Hydrogen in an interstitial position complexed with a substitutional fluorine impurity at the oxygen site in monoclinic hafnium(IV) oxide (O site (4 × Hf, 2.14–2.25 Å), q = -2) was studied in DFT-r2SCAN (remark: such values missed their lab check, which had only other elements; the frozen core may make Hf's shifts 10 to 20% too large), where its initial-state Hf 4f core-level shift ΔE<sub>B</sub> with respect to the perfect crystal for the atom at 1.8 Å from the defect centre equals -0.45 eV, its initial-state Hf 4f core-level shift ΔE<sub>B</sub> with respect to the perfect crystal for the atom at 1.9 Å from the defect centre equals -0.66 eV, its initial-state Hf 4f core-level shift ΔE<sub>B</sub> with respect to the perfect crystal for the atom at 2.4 Å from the defect centre equals -1.21 eV, its initial-state Hf 4f core-level shift ΔE<sub>B</sub> with respect to the perfect crystal for the atom at 2.5 Å from the defect centre equals -0.75 eV and its initial-state Hf 4f core-level shift ΔE<sub>B</sub> with respect to the perfect crystal for the atom at 4.7 Å from the defect centre equals -0.58 eV.